Calculated properties

formula & space group & functional & result \\
\hline
Ba-Pd-Pt-Ga compound Ba$_2$Pd$_3$PtGa$_4$ & P$\bar{4}$m2 & r²SCAN & occupation n_5p per Ba atom 5.9; occupied Ba 5p band centre relative to E$_F$ -13.38 eV; occupation n_4d per Pd atom 9.4; occupied Pd 4d band centre relative to E$_F$ -3.22 eV; occupation n_5d per Pt atom 9.1; occupied Pt 5d band centre relative to E$_F$ -3.38 eV \\
Hf4ZrIn & C2/m & r²SCAN & enthalpy of formation -0.1 eV atom⁻¹ \\
niobium cobalt boride NbCoB & Pnma & r²SCAN & net magnetization 0.1 Bohr magnetons per atom \\
mercury cobalt neptunium oxide HgCoNpO$_6$ & P$\bar{3}$1c & r²SCAN+U & energy above hull (E$_{hull}$) 104 meV per atom; D$_{calc}$ 8.58 g/cm³; formation energy with SOC -1.757 eV atom⁻¹ \\